PBEsol run on (001) B1 YS surface, 21.8 Å thick layer finished: DOS within ~0.2 eV of E_F = 0.405 states/eV per atom
r2SCAN run on (100) In3P2As surface [I4/mmm], 7.8 Å thick layer (remark: doubtful) finished: DOS within ~0.2 eV of E_F = 0.327 states/eV per atom